Simulation summary

With SevenNet-l3i5 (machine-learned potential), we obtain for Cu2TiGe in No. 123 an elastic constant C44 of 53.38 GPa and a Poisson's ratio (Hill average) of 0.347.
Calculations on Ti2Rh3Cu in P-3m1 with PET-OMat-S (machine-learned potential) yield an elastic constant C44 of 43.46 GPa, a Poisson's ratio (Hill average) of 0.382, a longitudinal speed of sound in a polycrystal of 5.225 km/s, a transverse speed of sound in a polycrystal of 2.286 km/s and an elastic Debye temperature of 317.0 K.